Simulation summary

When Cs<sub>3</sub>MnCl<sub>6</sub> [#139] is calculated with r²SCAN+U+rVV10, the electron band mass is 2.30 m0.
When C8H7N3 [P21/c] is calculated with r²SCAN+rVV10, the electron band mass is 5.10 m0.
We ran r²SCAN on CaTh(PO4)2 [P-1] and found that its electron band mass is 20.00 m0.
We ran r²SCAN+U on CsIn<sub>2</sub>CrF<sub>6</sub> [#58] and found that its electron band mass is 1.30 m0.
We ran r²SCAN on RbAlF<sub>4</sub> [#140] and found that its electron band mass is 0.52 m0.
When Bi3SbS6 [Cmc21] is calculated with r²SCAN+rVV10, the electron band mass is 0.73 m0.
We ran r²SCAN on Ca<sub>3</sub>MgNp<sub>2</sub>N<sub>6</sub> [#12] and found that its electron band mass is 0.85 m0.
When CdNi<sub>2</sub>TeO<sub>6</sub> [#146] is calculated with r²SCAN+U, the electron band mass is 0.33 m0.
When Nd<sub>2</sub>O<sub>2</sub>(O<sub>2</sub>) [#12] is calculated with r²SCAN, the electron band mass is 0.92 m0.
We ran r²SCAN+rVV10 on MgHgSe<sub>2</sub> [#11] and found that its electron band mass is 0.12 m0.
We ran HSE06 on Cr3S4-type FeTi<sub>2</sub>S<sub>4</sub> and found that its electron band mass is 0.55 m0.
We ran r²SCAN+U on Zn<sub>2</sub>FeTa<sub>2</sub>O<sub>8</sub> [#15] and found that its electron band mass is 4.20 m0.
We ran r²SCAN+rVV10 on Tl<sub>4</sub>HoEr<sub>3</sub>S<sub>8</sub> [#166] and found that its electron band mass is 0.91 m0.
When Sc<sub>3</sub>Ag<sub>3</sub>Sb<sub>4</sub> [#220] is calculated with r²SCAN, the electron band mass is 0.41 m0.
When Rb2PdI3Br [Amm2] is calculated with r²SCAN+rVV10, the electron band mass is 0.67 m0.
When K3SmTb2Te6 [C2/m] is calculated with r²SCAN+rVV10, the electron band mass is 0.48 m0.
When Rb<sub>4</sub>IO<sub>5</sub> [#79] is calculated with r²SCAN, the electron band mass is 3.80 m0.
When C6H6N4O [P21/c] is calculated with r²SCAN+rVV10, the electron band mass is 7.20 m0.
We ran r²SCAN on Li<sub>2</sub>CN<sub>2</sub> [#139] and found that its electron band mass is 0.74 m0.
When Ba2UMoO6 [Fm-3m] is calculated with r²SCAN+U, the electron band mass is 1.70 m0.
We ran r²SCAN on MgAl6O10 [Cm] and found that its electron band mass is 0.54 m0.
We ran r²SCAN on Zn<sub>7</sub>Sb<sub>2</sub>O<sub>12</sub> [#15] and found that its electron band mass is 0.27 m0.
We ran r²SCAN on Mg<sub>2</sub>AlPaS<sub>6</sub> [#146] and found that its electron band mass is 3.20 m0.
We ran r²SCAN on ZnBe2Se3 [Cc] and found that its electron band mass is 0.38 m0.
We ran r²SCAN+rVV10 on Tl3Er2TmTe6 [C2/m] and found that its electron band mass is 0.52 m0.
When Cs<sub>2</sub>PrSmS<sub>4</sub> [#10] is calculated with r²SCAN+rVV10, the electron band mass is 0.51 m0.
We ran r²SCAN+rVV10 on Cu<sub>3</sub>O<sub>2</sub>Cl<sub>2</sub> [#2] and found that its electron band mass is 2.10 m0.
When M-fergusonite TmNbO<sub>4</sub> is calculated with r²SCAN, the electron band mass is 2.10 m0.
When C<sub>20</sub>H<sub>14</sub>Cl<sub>2</sub> [#14] is calculated with r²SCAN+rVV10, the electron band mass is 3.30 m0.
When Sm<sub>6</sub>IrO<sub>12</sub> [#148] is calculated with r²SCAN, the electron band mass is 28.00 m0.
We ran r²SCAN on Fr3Ca2H7 [I4/mmm] and found that its electron band mass is 0.61 m0.
We ran r²SCAN on EuI<sub>2</sub>·2H<sub>2</sub>O [#15] and found that its electron band mass is 0.32 m0.